First-principles data

| Crystal | Symmetry | Functional | Result |
|---|---|---|---|
| Ca2In17 | R-3m | r2SCAN | Ca 3d contribution to N(E_F) in states per eV per Ca atom 0.26; In 5s contribution to N(E_F) in states per eV per In atom 0.091; In 5p contribution to N(E_F) in states per eV per In atom 0.29 |
| CsTl2SbCl6 | R3 | r²SCAN+rVV10 shifted to the HSE06 gap | photon energy at which the direct absorption coefficient reaches 1 μm⁻¹ 3.96 eV; calculated E_onset − E_g 0.11 eV; photon energy at which the direct absorption coefficient reaches 10 μm⁻¹ 4.41 eV; absorption coefficient at 589 nm from direct transitions 0.00 per μm; ideal solar cell efficiency for a 0.5 μm thick absorber with direct absorption only 0.1 % |